Task: estimate the GGA-PBEsol result for CsRb3Au2HCl (Pm, #6).
Answer: bulk modulus 12 GPa

Task: estimate the SevenNet-0 (machine-learned potential) result for LaRu2AsP (I4mm, #107).
Answer: bulk modulus 106 GPa

Task: estimate the r2SCAN meta-GGA result for Hf2C (Fd-3m, #227).
Answer: bulk modulus 156 GPa

Task: estimate the Stillinger-Weber (force field) result for Cd2Zn2SeTe3 (P3m1, #156).
Answer: bulk modulus 50 GPa

Q: What does HSE06 hybrid DFT give for Be2Zn3CdSeS3Te2 (P1, #1)?
A: The bulk modulus is 63 GPa.

Q: What does optB88-vdW give for Cs2KRbCa4Sb4 (I4mm, #107)?
A: The bulk modulus is 19 GPa.

Task: estimate the PET-MAD-S 1.6 (machine-learned potential) result for Zr4AlAsN2 (P-6m2, #187).
Answer: bulk modulus 144 GPa

Q: What does GGA-PBEsol give for Zr5Co4Cu (P4/mmm, #123)?
A: The bulk modulus is 158 GPa.